Calculated properties

r2SCAN+rVV10 run on bare Ru(0001), (benzene)(1,3-cyclohexadiene)ruthenium adsorbed on a full inhibitor layer of butanethiol (bound by BuSH → C4H9S* + ½ H2; 5.7 per nm²), less one molecule per cell,, 1.57 nm² cell finished: smallest adsorbate–inhibitor H–H separation = 2.15 Å, z-position of the precursor Ru relative to the top heavy atom of the undisturbed layer = 1.6 Å, q_Bader of the adsorbed molecule = 0.01 e
r2SCAN+rVV10 run on bare W(110) surface, methoxo(methyl)bis(methylcyclopentadienyl)hafnium adsorbed on a full inhibitor layer of 3-hexyne (bound by hexyne → C6H9* + ½ H2; 3.4 per nm²), less one molecule per cell,, 1.48 nm² periodic slab model finished: smallest adsorbate–inhibitor H–H separation = 2.17 Å, z-position of the precursor Hf relative to the top heavy atom of the undisturbed layer = 2.8 Å, q_Bader of the adsorbed molecule = -0.03 e
r2SCAN+rVV10 run on bare TiN(100), (1-ethyl-1,4-cyclohexadiene)(ethylbenzene)ruthenium adsorbed on a full inhibitor layer of butylphosphonic acid (bound by BuPO3H2 → PC4H10O3* + ½ H2; 5.6 per nm²), 1.78 nm² cell (remark: its electronic state is in doubt) finished: smallest adsorbate–inhibitor H–H separation = 2.24 Å, z-position of the precursor Ru relative to the top heavy atom of the undisturbed layer = 3.9 Å, q_Bader of the adsorbed molecule = 0.00 e
r2SCAN+rVV10 run on bare Cu(111) surface, bis(ethylcyclopentadienyl)ruthenium adsorbed on a full inhibitor layer of benzotriazole (bound by benzotriazole → C6H4N3* + ½ H2; 4.7 per nm²), 1.48 nm² periodic slab model finished: smallest adsorbate–inhibitor H–H separation = 2.17 Å, z-position of the precursor Ru relative to the top heavy atom of the undisturbed layer = 3.2 Å, q_Bader of the adsorbed molecule = 0.00 e
r2SCAN+rVV10 run on amorphous SiO2 surface bearing 4.1 OH groups per nm², (1,3-cyclohexadiene)(p-cymene)ruthenium adsorbed on a full inhibitor layer of (dimethylamino)trimethylsilane (bound by SiMe3(NMe2) + H* → SiC3H9* + C2H7N; 2.8 per nm²), 1.45 nm² periodic slab model (remark: one patch of a glass that a learned potential made; the slab has a lower form) finished: smallest adsorbate–inhibitor H–H separation = 2.09 Å, z-position of the precursor Ru relative to the top heavy atom of the undisturbed layer = 2.3 Å, q_Bader of the adsorbed molecule = 0.00 e
r2SCAN+rVV10 run on bare Mo(110), bis(tert-butylimido)bis(dimethylamido)molybdenum adsorbed on a full inhibitor layer of pyridine (bound by pyridine → C5H4N* + ½ H2; 4.6 per nm²), 1.54 nm² cell finished: smallest adsorbate–inhibitor H–H separation = 2.24 Å, z-position of the precursor Mo relative to the top heavy atom of the undisturbed layer = 3.8 Å, q_Bader of the adsorbed molecule = 0.00 e